Compound	System	Method	Remark	Ru 3d5/2 XPS peak position on a Fermi-referenced binding-energy scale calibrated with one measured line [eV]	Ru 3d5/2 core-level shift with respect to the substrate line [eV]	Initial-state term of ΔE_B(Ru 3d5/2) relative to the substrate line [eV]	Ru 3d5/2 core-level shift from the substrate line (final-state part only) [eV]
adsorbate-free Ru(0001)	Ru atom (bonded to 6 C, and to 3 Ru of the surface) of intact adsorbed (2,4-dimethylpentadienyl)(ethylcyclopentadienyl)ruthenium, θ = 0.99 nm⁻²	r2SCAN ΔSCF on r2SCAN+rVV10 geometries	its lab check passed, but had no case like this; partly dissociated, with a bond stretched by over 18%; less sure for a transition metal in a compound	279.77	-0.22	-0.51	0.29